First-principles data

Li2 S2 Sr1 (space group P-3m1, trigonal), on the lattice of Li2SrSe2 / GW (G0W0 from r2SCAN) / calculated direct gap E_g,dir: 5.097 eV
Pb1 Sn2 Te3 (space group Immm, orthorhombic) / DFT (PBEsol) (remark: doubtful: the gap is so narrow that the bands may be crossed or inverted) / calculated direct gap E_g,dir: 0.039 eV
ordered Mg0.2Cd0.8O (space group I4/m, tetragonal), +2% biaxial strain in the (100) plane / r2SCAN+rVV10 / calculated direct gap E_g,dir: 1.573 eV
As1 Br1 Cl2 (space group P1, triclinic) / DFT (LDA) / calculated direct gap E_g,dir: 1.900 eV
ordered HgSe0.5S0.5 (space group C2/m, monoclinic) / r2SCANh+SOC / calculated direct gap E_g,dir: 1.038 eV
ordered Zn0.5Cd0.5Te (space group Pmc21, orthorhombic) / B3LYP / calculated direct gap E_g,dir: 2.077 eV
Br1 H2 La1 (space group R-3m, rhombohedral), at 6 GPa / HISS / calculated direct gap E_g,dir: 4.060 eV
AsF3 (space group Pna21), at 4.5 GPa / DFT (LDA) / calculated direct gap E_g,dir: 5.023 eV
Ba3Ca2As4 (space group C2/m) / SOGGA11-X / calculated direct gap E_g,dir: 2.020 eV
CaZrN2 (space group R-3m), +0.5% biaxial strain in the (0001) plane / DFT (r2SCAN) / calculated direct gap E_g,dir: 1.505 eV
Al1 B1 N2 (space group P-4m2, tetragonal), at 2.5 GPa / DD-RSH-CAM / calculated direct gap E_g,dir: 5.253 eV
B2 N1 P1 (space group P-4m2, tetragonal), -2% uniaxial strain along [001] / HSE03 / calculated direct gap E_g,dir: 1.070 eV
Au1 Ga1 Ti1 (space group F-43m, cubic) / GW (G0W0 from r2SCAN) / calculated direct gap E_g,dir: 1.543 eV
ordered W0.25Mo0.75S2 (space group P-6m2, hexagonal) / HLE17 / calculated direct gap E_g,dir: 1.347 eV
Sr2MoO5 (space group C2), at 6 GPa / hybrid DFT (HSE06) / calculated direct gap E_g,dir: 4.640 eV
LT-TiPtGe, +3% biaxial strain in the (110) plane, other dimensions held / hybrid DFT (HSE06) / calculated direct gap E_g,dir: 2.296 eV